Simulation summary

intermetallic NaTiHg (space group P21/m) by r2SCAN → density ρ 6.58 g/cm³, E_compound − E_competing phases 70 meV atom⁻¹, atomisation energy per atom 2.20 eV/atom, density of states at the Fermi level 0.51 per eV per atom
C69N4 (space group R3), (10-11) slab by r2SCAN+rVV10 → surface energy σ 2.72 J m-2
Si3As2S3 (space group P-3m1) by r2SCAN+rVV10 → volume 20.8 Å3/atom
ordered VTe0.5Se1.5 (space group Pm) by PBEsol+DMFT at 600 K with a fixed double counting → magnetic-ion contribution to the states at the poorer edge of the DMFT gap (0 if there is no gap or a wide band sets it) 0.00 %
Na2Ti8RuVO22 (space group P1) by r2SCAN+U → maximum on-site magnetic moment 1.24 μB, spontaneous magnetization 0.00 T, energy gain of the FM state over the most stable alternative spin configuration -69 meV per magnetic atom
platinum carbide (space group P21/m) by r2SCAN+rVV10 → density ρ 14.17 g/cm³, E_compound − E_competing phases 89 meV atom⁻¹, atomisation energy per atom 6.83 eV/atom, density of states at the Fermi level 0.84 per eV per atom
intermetallic Sc2Nb3V2Mn8 (space group I-4) by r2SCAN → shear modulus G 68 GPa, elastic modulus 157 GPa
RhRu2O6 (space group Pnnm) by r2SCAN → volume 10.4 Å3/atom
copper molybdate-III (space group P-1), (110) slab by r2SCAN → surface energy σ 0.56 J m-2
HfW2O6 (hafnium tungsten oxide) (space group P21/c) by r2SCAN → formation energy per atom -2.65 eV/atom
WOSe (space group P312) by r2SCAN+rVV10 → net magnetization 0.00 Bohr magnetons per atom
Mn4BeGaB4 (manganese beryllium gallium boride) (space group Pmmm) by r2SCAN → formation energy per atom -0.30 eV/atom
iron phosphorus trisulfide (space group C2/m) by derived from the RPA on the spins' coupling (on r2SCAN+U's orbitals) → RPA stabilisation of the most favourable antiparallel state with respect to the ferromagnet 14 meV per magnetic atom
CaMnTc2O6 (space group P42/nmc) by r2SCAN+U → net magnetization 0.00 Bohr magnetons per atom
KCrVOS2 (space group Imma) by r2SCAN → shear modulus G 35 GPa, elastic modulus 89 GPa
CaSmAlTiO6 (space group Pc) by B3LYP (remark: 4f moments left out) → net magnetization 0.00 Bohr magnetons per atom